First-principles data

compound  space group  system  method  result
VMoIrAu  Pmmm, no. 47  -  PBEsol  lowest optical phonon at the zone centre (negative if imaginary) 63.41 cm⁻¹
W3Rh  Immm, no. 71  -  PBEsol  lowest optical phonon at the zone centre (negative if imaginary) 101.0 cm⁻¹
Ba2Al4Si3As  P-4m2, no. 115  -  PET-MAD-S 1.6 (machine-learned potential)  lowest optical phonon at the zone centre (negative if imaginary) 65.82 cm⁻¹
Cs2RbAlF6  Fm-3m, no. 225  -  r2SCAN  lowest optical phonon at the zone centre (negative if imaginary) 63.18 cm⁻¹; mean electronic relative permittivity 2.180; long-wavelength refractive index (mean over directions) 1.476; birefringence (extraordinary less ordinary index) 0.000
CdHg2Zn3S6  Pmm2, no. 25  -  PET-OMat-S+D3(BJ) (machine-learned potential)  lowest optical phonon at the zone centre (negative if imaginary) 21.25 cm⁻¹; mean lattice thermal conductivity at 300 K 2.013 W/(m K); mean lattice thermal conductivity at 300 K with a single isotope of each element 2.065 W/(m K)
ScAlWO6  P312, no. 149  -  r2SCAN  lowest optical phonon at the zone centre (negative if imaginary) 106.3 cm⁻¹; lattice thermal conductivity along the c axis at 300 K 6.833 W/(m K)
SeICl  P1, no. 1  -  r2SCAN+D3(BJ)  lowest optical phonon at the zone centre (negative if imaginary) 32.60 cm⁻¹
AlNiP  P-6m2, no. 187  on the lattice of MgNiP  GAM  lowest optical phonon at the zone centre (negative if imaginary) 123.4 cm⁻¹
ordered Sn0.75Ge0.25Se  Pm, no. 6  -1.5% uniaxial strain along [010]  r2SCAN+rVV10  lowest optical phonon at the zone centre (negative if imaginary) 34.09 cm⁻¹
ε-Cu3Sn  Pmmn, no. 59  -0.8% biaxial strain in the (001) plane  PBEsol  lowest optical phonon at the zone centre (negative if imaginary) 88.03 cm⁻¹
BaMg3La2  P4/mmm, no. 123  -3% uniaxial strain along [110]  PBEsol  lowest optical phonon at the zone centre (negative if imaginary) 58.94 cm⁻¹
LaCdSi  I41md, no. 109  on the lattice of LaAgSi  r2SCAN  lowest optical phonon at the zone centre (negative if imaginary) 69.05 cm⁻¹
CaRu2Zn2B  P4/mmm  -  PBEsol  lowest optical phonon at the zone centre (negative if imaginary) 92.20 cm⁻¹; resistivity from phonons at 300 K (in the basal plane) 46.06 μΩ cm; resistivity from phonons at 300 K (along c) 45.38 μΩ cm; electron-phonon coupling constant λ 0.583; electrons' mean free path at 300 K 3.891 nm
Sr4GeS5  I4, no. 79  at 4 GPa  PET-OMat-S (machine-learned potential)  lowest optical phonon at the zone centre (negative if imaginary) 61.56 cm⁻¹
CsYS2  R-3m, no. 166  -  PBEsol  lowest optical phonon at the zone centre (negative if imaginary) 63.57 cm⁻¹; mean lattice thermal conductivity at 300 K 3.503 W/(m K); lattice thermal conductivity across the c axis at 300 K 3.892 W/(m K); lattice thermal conductivity along the c axis at 300 K 2.725 W/(m K); mean lattice thermal conductivity at 300 K with a single isotope of each element 3.512 W/(m K)
BaTl2Se4  Cccm, no. 66  -  rev-vdW-DF2  lowest optical phonon at the zone centre (negative if imaginary) 27.91 cm⁻¹